Calculated properties

wurtzite-structure ZnO containing 8.33 at.% sodium and 8.33 at.% gallium relative to total cations, stress-free, one quasi-random Zn40Na4Ga4O48 cell by DFT-r2SCAN (remark: not checked against measurements) → low-frequency dielectric constant for E ⊥ c, clamped cell 8.87, c-axis static dielectric constant, strain-clamped 9.76
antimony-doped wurtzite GaN (25% of cation sites), stress-free, one quasi-random Ga36Sb12N48 cell by r2SCAN+rVV10 (remark: not checked against measurements) → low-frequency dielectric constant for E ⊥ c, clamped cell 21.72, c-axis static dielectric constant, strain-clamped 18.76
wurtzite-structure ZnO containing 4.17 at.% sodium and 4.17 at.% boron relative to total cations, stress-free, one quasi-random Zn44Na2B2O48 cell by DFT-HSE06 (remark: not checked against measurements) → low-frequency dielectric constant for E ⊥ c, clamped cell 8.61, c-axis static dielectric constant, strain-clamped 9.13
wurtzite-structure GaN containing 8.33 at.% zinc and 8.33 at.% hafnium relative to total cations, (0001) film at 0% biaxial strain, one quasi-random Ga40Zn4Hf4N48 cell by DFT-PBEsol (remark: not checked against measurements) → low-frequency dielectric constant for E ⊥ c, clamped cell 10.75, c-axis static dielectric constant, strain-clamped 13.17